Calculated properties

Q: What does r2SCAN's bands with HSE06's correction to the gap (with spin-orbit coupling) give for spinel In2MgS4 (temperature: 600, doping: 19)?
A: The calculated band gap with spin-orbit coupling, negative for an overlap is 2.74 eV.